{"formula": "Li3Ag2HgAt6", "sg": "P31m, #157", "xc": "GGA-PBEsol", "average volume per atom [Å³/atom]": 37.5}